Simulation summary

1. CdZn4S4Se (space group I-4m2), (100) surface, 3.9 Å film: HSE mean distance to the nearest neighbour 2.294 Å, shortest distance between two atoms 2.253 Å
2. orthorhombic Pd3Cs2S4 (space group Fmmm, #69), (110) slab, 8.1 Å film: r²SCAN mean distance to the nearest neighbour 2.579 Å, shortest distance between two atoms 2.283 Å
3. orthorhombic Sc3As2 (space group Pnma, #62), (010) slab, 7.7 Å film: r²SCAN mean distance to the nearest neighbour 2.689 Å, distance between the film's outermost nuclei 6.104 Å, shortest distance between two atoms 2.652 Å
4. HfTaNb2C4 (space group R3m), (11-20) surface, 4.8 Å film: r²SCAN mean distance to the nearest neighbour 2.168 Å, distance between the film's outermost nuclei 3.193 Å, shortest distance between two atoms 2.101 Å
5. monoclinic Al2In3NP4 (space group Cm, #8), (010) slab, 5.9 Å film: HSE mean distance to the nearest neighbour 2.220 Å, distance between the film's outermost nuclei 4.603 Å, shortest distance between two atoms 1.784 Å
6. NiCo, (001)-oriented film, about 8 Å thick ({10-11} on the underlying hexagonal axes), with Fe for the outermost Co: GGA-PBEsol mean distance to the nearest neighbour 2.419 Å, height between the outermost atoms 5.893 Å, distance from a replaced site to the nearest atom of the rest of the film 2.426 Å
7. tetragonal AgAuPdCa (space group I-4m2, #119), (100) slab, 4.2 Å film: r²SCAN mean distance to the nearest neighbour 2.769 Å, distance between the film's outermost nuclei 2.724 Å, shortest distance between two atoms 2.708 Å
8. monoclinic SnPt5 (space group C2/m, #12), (100) slab, 8.3 Å film: r²SCAN mean distance to the nearest neighbour 2.667 Å, distance between the film's outermost nuclei 6.816 Å, shortest distance between two atoms 2.648 Å
9. orthorhombic AlAg4Au (space group Cmmm, #65), (010) slab, 18.8 Å film: r²SCAN mean distance to the nearest neighbour 2.814 Å, distance between the film's outermost nuclei 16.85 Å, shortest distance between two atoms 2.797 Å
10. orthorhombic Ti5C4O (space group Immm, #71), (010) slab, 8.5 Å film: r²SCAN mean distance to the nearest neighbour 2.072 Å, distance between the film's outermost nuclei 6.593 Å, shortest distance between two atoms 2.003 Å
11. orthorhombic WTaN2 (space group Cmc21, #36), (110) slab, 8.1 Å film: r²SCAN mean distance to the nearest neighbour 2.095 Å, distance between the film's outermost nuclei 6.943 Å, shortest distance between two atoms 2.010 Å
12. monoclinic ordered NaCl0.8Br0.2 (space group C2/m, #12), (110) slab, 7.6 Å film: HSE mean distance to the nearest neighbour 2.644 Å, distance between the film's outermost nuclei 6.952 Å, shortest distance between two atoms 2.551 Å
13. NbV4Fe5 (space group P4/mmm), (110) surface, 5.9 Å film: GGA-PBEsol mean distance to the nearest neighbour 2.373 Å, distance between the film's outermost nuclei 4.110 Å, shortest distance between two atoms 2.289 Å
14. HfIr8 (space group I4/mmm), (100) surface, 8.2 Å film: r²SCAN mean distance to the nearest neighbour 2.638 Å, distance between the film's outermost nuclei 6.711 Å, shortest distance between two atoms 2.563 Å
15. AlNi4, (001)-oriented film, about 7 Å thick, with Mo for the outermost Al: GGA-PBEsol mean distance to the nearest neighbour 2.438 Å, height between the outermost atoms 5.286 Å, distance from a replaced site to the nearest atom of the rest of the film 2.438 Å
16. Ti2MoAl3 (space group Cmmm), (100) surface, 8.1 Å film: r²SCAN mean distance to the nearest neighbour 2.648 Å, distance between the film's outermost nuclei 6.166 Å, shortest distance between two atoms 2.570 Å
17. rhombohedral NiFe2Mn (space group R-3m, #166), (11-20) slab, 4.9 Å film: GGA-PBEsol (remark: doubtful) mean distance to the nearest neighbour 2.375 Å, distance between the film's outermost nuclei 3.658 Å, shortest distance between two atoms 2.363 Å
18. trigonal Au2NiSc3 (space group P-3m1, #164), (10-10) slab, 8.0 Å film: r²SCAN mean distance to the nearest neighbour 2.661 Å, distance between the film's outermost nuclei 6.729 Å, shortest distance between two atoms 2.483 Å
19. SnAgNi2, (100)-oriented film, about 9 Å thick ({0001} on the underlying hexagonal axes), with Sb for the outermost Sn: GGA-PBEsol mean distance to the nearest neighbour 2.553 Å, height between the outermost atoms 7.268 Å, distance from a replaced site to the nearest atom of the rest of the film 2.592 Å
20. CoPtSi2 (space group P21), (001) surface, 14.1 Å film: r²SCAN mean distance to the nearest neighbour 2.337 Å, distance between the film's outermost nuclei 13.31 Å, shortest distance between two atoms 2.241 Å
21. orthorhombic IrFe2 (space group Cmcm, #63), (001) slab, 4.0 Å film: GGA-PBEsol (remark: not the ground state) mean distance to the nearest neighbour 2.514 Å, distance between the film's outermost nuclei 2.110 Å, shortest distance between two atoms 2.506 Å
22. rhombohedral AuPt2Sr4 (space group R-3m, #166), (10-11) slab, 8.8 Å film: r²SCAN mean distance to the nearest neighbour 2.979 Å, distance between the film's outermost nuclei 7.656 Å, shortest distance between two atoms 2.651 Å
23. tetragonal Cu2La (space group I41/amd, #141), (110) slab, 12.7 Å film: r²SCAN mean distance to the nearest neighbour 2.616 Å, distance between the film's outermost nuclei 11.10 Å, shortest distance between two atoms 2.394 Å
24. monoclinic VNb2Ta3C6 (space group C2/m, #12), (010) slab, 4.7 Å film: r²SCAN mean distance to the nearest neighbour 2.145 Å, distance between the film's outermost nuclei 3.107 Å, shortest distance between two atoms 2.100 Å